Crystal & System & Functional & Work function φ [eV] \\
\hline
AgPt & film, in (110) orientation,, ~8 Å thick ({100} of the parent cubic lattice), outermost Ag replaced by Au & rev-vdW-DF2 & 5.67 \\